Sn-doped 4H-SiC (P6₃mc, 1.56% of Si sites substituted, 7.6×10²⁰ cm⁻³) (ordered neutral h-site dopants, 4 C neighbors, undoped-host lattice (r2SCAN), site sym. 3m, w/o SOC) was studied in DFT-r2SCAN (remark: not checked against measurements; another form is close in energy, and other methods may prefer it), where its number of free carriers each dopant contributes to the host bands equals 0.00.

An O atom (bonded to 1 Ga and 2 Zn at 1.85 to 1.99 Å) in amorphous In-Ga-Zn-O (In:Ga:Zn = 5:1:6) (quenched structure 2, no defects) was studied in r²SCAN with semicore states (remark: such values missed their lab check; a learned potential made the glass; the sign means little, as η is near 1), where its electric quadrupole coupling constant C_Q of the O-17 nucleus equals 2.28 MHz.

an isolated pair of neutral In and Te atoms (lowest electronic state found, relative to the separate atoms) was studied in scalar-relativistic MP2 (remark: not checked against measurements; less sure, as one determinant describes the pair poorly), where its V(r = 0.8 Å) equals 730.1 eV.

An O atom (neighbours In at 2.09 Å (which has 4 O), Zn at 2.13 Å (5 O), In at 2.14 Å (4 O), Zn at 2.15 Å (4 O); 3.6 Å from the defect) at an O vacancy (charge +1; the missing O was bonded to 1 In, 1 Ga and 1 Zn; nearest metals In at 1.8 Å, Zn at 2.1 Å, Ga at 2.8 Å, In at 3.0 Å and Ga at 3.3 Å) in InGaZnO₄ (amorphous, low density, 5.24 g/cm³) was studied in HSE06 on r²SCAN geometries (remark: not checked against measurements; a learned potential made the glass; this form is never the stable one in HSE06), where its A_iso(¹⁷O) equals -58.9 MHz, its ¹⁷O hyperfine coupling A_xx (smallest-magnitude principal value) equals -48.0 MHz, its intermediate-magnitude principal value of the ¹⁷O hyperfine tensor equals -48.4 MHz and its largest-magnitude ¹⁷O A-tensor principal component equals -80.1 MHz.

antipolar orthorhombic (Pbca) HfO2 with Y on 6.25% of the cation sites and compensating vacancies on 1.56% of the O sites, with the dopants filling adjacent cation planes in turn, normal to the polar phase's b axis (relaxed lattice, Hf₃₀Y₂O₆₃ simulation cell) was studied in HSE06 on r²SCAN+rVV10 geometries (remark: not checked against measurements), where its HOMO energy relative to the polar Pca2_1 phase, anion-aligned equals -0.12 eV and its ΔE_C relative to the polar Pca21 phase (aligned at the anions) equals 0.11 eV.

Within r²SCAN+rVV10, wurtzite-structure AlN containing 12.5 at.% indium and 12.5 at.% yttrium relative to total cations (relaxed lattice parameters and positions (zero stress), one Al₃₆In₆Y₆N₄₈ SQS, no configurational averaging) is found to have an effective coordination number of N of 3.6 and a mean interatomic distance from N to its bonded neighbors of 1.938 Å.

Within HSE06 on r²SCAN geometries, β-Ga2O3 (C2/m) with Al on 8.33% of the Ga sites (3.2×10²¹ cm⁻³) (periodic array of neutral dopants, site beside 6 O, at the undoped r2SCAN lattice, site symmetry m, no spin-orbit coupling) (remark: not checked against measurements; another form is close in energy, and other methods may prefer it) is found to have a number of free carriers each dopant contributes to the host bands of 0.00 and a calculated occupied–unoccupied gap of the doped cell on the sampled k-grid of 4.200 eV.

Within B2GP-PLYP-D3(BJ)//ωB97X-D3(BJ), gaseous BiI (name: bismuth monoiodide) (remark: not checked against measurements) is found to have a first vertical ionization energy of 7.69 eV and an adiabatic IP of 7.74 eV.

Within r²SCAN+rVV10, hydroxylated monoclinic HfO₂(001), with 7.6 bridging OH per nm², after replacing 7.6 OH per nm² by F (1.05 nm² surface cell) is found to have a vacuum potential energy step change from the unmodified surface, relative to the deep-slab potential of 0.87 eV.

Within ωB97M-V//r²SCAN+rVV10, the reaction OH* + Hthd → thd* + H2O (Hthd = 2,2,6,6-tetramethyl-3,5-heptanedione (enol)) on OH-terminated amorphous SiO₂ (4.1 OH nm⁻²) (1.45 nm² supercell) (remark: r2SCAN+rVV10 missed its lab check on barriers; one patch of a glass that a learned potential made; the slab has a lower form) is found to have a reaction barrier from the adsorbed state of 1.28 eV and a TS energy relative to separated reactants of -0.05 eV.

Within r²SCAN+rVV10//rev-vdW-DF2, the AlH₃ + CuCl → AlH₃Cl + Cu reaction with all species adsorbed on Al-terminated θ-CuAl₂(001) (remark: the same calculation in rev-vdW-DF2 missed its lab check; the saddle is only one stage's, and another may be higher; DFT didn't follow the whole path) is found to have a ΔE‡ from the separately adsorbed reactants of 0.34 eV.

Within r²SCAN+rVV10, the etch step SF6(g) → 4 F (each on 3 Mo) + SF2 (on 2 Mo) (SF6 breaking its S-F bond) on (110)-oriented molybdenum with a clean surface (1.12 nm² surface cell) (remark: not checked against measurements) is found to have an adsorption energy of the reactant in the initial state, negative when bound of -0.27 eV and an E(product) − E(separated reactants) of -9.57 eV.

The reaction HfCl4 → HfCl3* + Cl* at a full inhibitor layer of tris(dimethylamino)(methyl)silane (bound by SiMe(NMe2)3 → SiC5H15N2* + C2H6N*; 1.3 per nm²) on bare W(110) (1.48 nm² cell, gas at 10 Pa) was studied in transition-state theory on rev-vdW-DF2//r²SCAN+rVV10 (remark: not checked against measurements; a higher saddle may lie on the way; from a constrained structure, not a true saddle; the inhibitors move aside, over an unknown barrier; the top may be a constrained point on the way into the layer; with estimated vibrations), where its Arrhenius activation energy at 250 °C, relative to the adsorbed state equals 0.73 eV, its log10 of the surface reaction rate constant relative to the adsorbed state, k in s⁻¹, T = 250 °C equals 4.2 and its lg of the reactive collision probability at the surface at 250 °C equals -9.5.

Germanium-site cerium in rutile germanium dioxide [P42/mnm, No. 136] (with the pure elements as reservoirs) was studied in DFT-HSE06 (remark: a hybrid suits this metal reservoir poorly; not checked against measurements), where its formation energy with the Fermi level at midgap equals -2.69 eV, its most stable charge state with the Fermi level at midgap equals 0.00 e and its formation energy at the VBM for charge state 0 equals -2.69 eV.

SrZn₁₁ [I4₁/amd, tetragonal] (geometry optimized at the r²SCAN level) was studied in PBEsol + Boltzmann transport with a constant relaxation time (remark: the same calculation in r2SCAN missed its lab check on Hall coefficients for a constant mean free path; the mean Hall coefficient's sign depends on the scattering that is assumed), where its ordinary Hall coefficient for B ∥ a and ω_cτ ≪ 1 at 295 K (R_H < 0 for electrons) equals -1.10 ×10⁻¹⁰ m³/C, its low-field ordinary Hall coefficient R_H at 295 K for B ∥ c equals -1.49 ×10⁻¹⁰ m³/C and its direction-averaged ordinary low-field Hall coefficient R_H at 295 K (negative for electrons) equals -1.23 ×10⁻¹⁰ m³/C.

the reaction of adsorbed N,N'-dimethylacetamidinate with adsorbed NH₃ to give adsorbed N,N'-dimethylacetamidine and adsorbed NH₂ on Ir(111) (HMe-amd: N,N'-dimethylacetamidine, Me-amd: N,N'-dimethylacetamidinate) was studied in r²SCAN+rVV10//rev-vdW-DF2 (remark: not checked against measurements), where its surface reaction energy ΔE, each adsorbate in its own cell equals 0.42 eV.

The removal of one surface atom as TaO2(g) on initially bare cubic TaN(100), after replacing 10.4 N per nm² by O (0.77 nm² surface cell) was studied in RPBE//r²SCAN+rVV10 (remark: not checked against measurements; a rebuilt layer, which a real surface needn't reach; an upper bound; its electronic state is in doubt; r2SCAN+rVV10's magnetism here may be an artefact; the starting surface has a lower form), where its energy cost of removal at the easiest site found, with any ligands abstracted from the surface equals 7.40 eV.

Within r²SCAN-D4//ωB97X-D3(BJ), the gas-phase ion-pair formation e⁻ + SiCpH → SiH⁺ + Cp⁻ + e⁻ (remark: not checked against measurements) is found to have a reaction threshold energy from thermochemistry at 0 K of 9.53 eV.

dissociative electron attachment to gas-phase YCl₂(SH) yielding Cl⁻ and YCl(SH) was studied in PBE0-D3(BJ)//ωB97X-D3(BJ) (remark: not checked against measurements), where its reaction threshold energy from thermochemistry at 0 K equals 1.78 eV.

Within HSE06 (partly with r²SCAN force constants) + T-matrix and Boltzmann transport, substitutional iodine (I_C) in diamond (carbon) (N_defect = 1e20 cm^-3, charge state +1, free-carrier scattering omitted) (remark: the same calculation in r2SCAN missed its lab check on dopants that give free carriers; from a small supercell, whose images affect the defect strongly; the force constants are rough) is found to have a κ_L (300 K, boundary MFP 20 nm) of 58.2 W m-1 K-1, a κ_L (300 K, boundary MFP 100 nm) of 138 W m-1 K-1 and a κ_L (300 K, boundary MFP 1000 nm) of 219 W m-1 K-1.

Within B2GP-PLYP-D3(BJ)//ωB97X-D3(BJ), the gas-phase dissociative ionization e⁻ + TiF4(OMe2) → TiF4 + Me2O⁺ + 2 e⁻ (remark: not checked against measurements) is found to have a reaction threshold energy from thermochemistry at 0 K of 10.50 eV.

tungsten impurity at the (11-23)[1-100] symmetric tilt boundary in hexagonal close-packed ruthenium (solute swapped for a Ru atom 2.6 Å from the plane of the boundary, one per 0.83 nm² of boundary area) was studied in DFT-r2SCAN (remark: this method missed its lab check), where its segregation energy from substitutional solution in bulk ruthenium (negative when the solute is bound) equals -0.05 eV.

Within transition-state theory on HSE06-D3(BJ)//r²SCAN+rVV10, bis(ethylbenzene)molybdenum adsorbed on a full inhibitor layer of acetic acid (bound by AcOH + NH2* → C2H3O2* + NH3; 4.3 per nm²) on amorphous Si3N4 with 4.3 NH2 and 4.3 NH per nm² (1.16 nm² cell, gas at 10 Pa) (remark: not checked against measurements; crowded by its periodic images; one patch of a glass that a learned potential made; the slab has a lower form; with estimated vibrations) is found to have a log10 of the fractional coverage of physisorbed or chemisorbed intact molecules in equilibrium with the gas at 250 °C, not counting reactions of -5.8.

the Σ5 (210)[001] symmetric tilt grain boundary in CsCl-type IrAl was studied in DFT-r2SCAN, where its radius of the largest interstitial hole, to the nearest nucleus equals 2.13 Å.